Computed values

gallium arsenide (GaAs), Zn_{Ga}-H_{i}, charge 0, atom: As with 1 H at 1.52 Å and 3 Ga at 2.46 Å, 1.5 Å from the defect by HSE06 ΔSCF on r2SCAN geometries (remark: such values missed their lab check; one k-point can split like atoms by about 0.3 eV) → As 3d core-level shift (CLS) referenced to the ideal bulk crystal 0.58 eV
Al2O3 on As-terminated GaAs(001), As atom (bonded to 1 As at 2.48 Å, 2 Ga at 2.49 to 2.52 Å and 1 Al at 2.77 Å; 0.0 Å from the defect's centre; 1.0 Å into the GaAs from the interface) at an As dangling bond (backed by two Ga and one Al) (charge +1; 1.0 Å into the GaAs from the interface) in a stack by PBEsol ΔSCF on HSE06 geometries (remark: atoms' shifts narrowly missed their lab check; one small model of the interface) → As 3d core-level shift relative to the mean binding energy inside defect-free GaAs 0.31 eV, arsenic 3d chemical shift excluding final-state screening, referred to the average photoemission line inside the GaAs without the defect 0.32 eV, screening contribution to the As 3d core-level shift, referenced to the average inside the GaAs without the defect -0.01 eV
CuAu-type In0.5Ga0.5As, S_{As}-Va_{Ga}, In and Ga in alternate (001) planes (the real alloy is mostly random), charge -2, atom: As with 1 Ga at 2.43 Å and 2 In at 2.59 Å, 2.2 Å from the defect by HSE06 ΔSCF on r2SCAN geometries (remark: such values missed their lab check; one k-point can split like atoms by about 0.3 eV) → As 3d core-level shift (CLS) referenced to the ideal bulk crystal -1.03 eV
aluminum arsenide (AlAs), Si_{Al}-Va_{Al}, charge -2, atom: As with 1 Si at 2.33 Å and 2 Al at 2.46 Å, 2.3 Å from the defect by r2SCAN ΔSCF (remark: such values missed their lab check; one k-point can split like atoms by about 0.3 eV) → As 3d core-level shift (CLS) referenced to the ideal bulk crystal -0.87 eV, initial-state component of the arsenic 3d XPS chemical shift, referenced to the defect-free host -0.80 eV, ΔEB(As 3d) due to final-state effects (vs. the pristine host) -0.07 eV
Al2O3 on the As-terminated (001) face of In0.5Ga0.5As, As atom (bonded to 1 As at 2.44 Å, 1 Al at 2.46 Å, 1 Ga at 2.60 Å and 1 In at 2.70 Å; 4.3 Å from the defect's centre; 1.2 Å into the In0.5Ga0.5As from the interface) at a regular As-As bond with added 2 H (charge +2; 1.1 Å into the In0.5Ga0.5As from the interface) in a stack by HSE06 ΔSCF (remark: atoms' shifts narrowly missed their lab check; one small model of the interface; the alloy is an ordered stand-in; atoms move off their sites) → As 3d chemical shift relative to the same atom in the absence of the defect 1.62 eV
rutile GeO2, As_{Ge}-As_{Ge}, charge 0, atom: As with 6 O at 1.77 to 1.89 Å, part of the defect by PBEsol ΔSCF on r2SCAN geometries (remark: such values missed their lab check; less sure, as charge may have moved towards the hole) → As 3d XPS chemical shift vs. As on the Ge site (q = +1) -0.85 eV
c-BAs, As_{B}-Va_{B}, charge -1, atom: As with 4 As at 2.37 to 2.40 Å, part of the defect by r2SCAN ΔSCF (remark: such values missed their lab check; one k-point can split like atoms by about 0.3 eV; less sure, as charge may have moved towards the hole) → As 3d core-level shift (CLS) referenced to the ideal bulk crystal 0.04 eV, ΔEB(As 3d) due to final-state effects (vs. the pristine host) -0.43 eV